Simulation summary

[r²SCAN+rVV10] InGeTe3 (P-31m): average volume per atom = 31.9 Å^3/atom
[the study of doping limits (r²SCAN, against HSE06's band edges)] Ag2GeTe2S (Cmc21): p-type Fermi-level pinning energy above the valence-band maximum = -0.05 eV
[r²SCAN+D4] Y4As3 (I-43d), (110) surface plane: γ_surf = 1.16 J m⁻²
[r²SCAN0] NaCa7(O2)8 (P1) (remark: the magnetic order is undecided): magnetic moment = 0.04 μB/atom
[HSE] MnCN2 (R-3m): calculated lowest direct bandgap = 3.78 eV
[r²SCAN, with HSE06's ε∞] Dy3CoO6 (Cmc21): ε(0) = 14.7
[r²SCAN+rVV10, against HSE06's band edges] Cs2NaAsBr6 (Fm-3m), hydrogen interstitial defect: distance of the deepest charge transition level from the closer band edge = 1.28 eV, donor depth below Ec = 1.28 eV, acceptor ionization energy ΔEA from the valence band edge = 1.92 eV, formation energy of H_i⁺ at the VBM = 0.02 eV
[r²SCAN] KGdSe4 (P4/nbm): average volume per atom = 27.4 Å^3/atom
[r²SCAN] Hf4Zr3N8 (C2/m), (20-1) surface: r²SCAN ΔE_ads(H) = -0.261 eV
[r²SCAN] Sc3NiGe2 (Pnma), (101) surface plane (remark: on (101), with the saddle 1.03 eV below the gas): r2SCAN E_act for surface dissociation of H2O (gas-phase initial state) = 0.00 eV
[r²SCAN] Sr2Rh3P3 (Immm), (116) surface plane: work function Φ = 3.50 eV
[r²SCAN] In2WO6 (P212121), (012) surface plane: γ_surf = 1.19 J m⁻²